First-principles data

compound; symmetry; system; method; frequency below which heat is carried (50%) [cm-1]; frequency below which heat is carried (90%) [cm-1]
MnZnCu2Te4; I-42m; at 300 kelvin; r²SCAN+rVV10; 28; 73